DFT results

formula, case, theory, remark, minimum Zr–O bond length [Å], longest Zr–O bond length [Å], surface–adsorbate Zr–O bond length [Å]
hydroxylated monoclinic ZrO2(-111) surface (4.5 bridging OH/nm²), "surface Zr atom (bonded to 7 O, and to O of the adsorbate; 1.2 Å below the adsorbate-free surface's top heavy atom) beside the adsorbed product of the step OH* + MeSO3H → O3SMe* + H2O, surface concentration Γ = 0.75 nm⁻²", r2SCAN+rVV10, the product may have lower forms, 2.14, 2.36, 2.65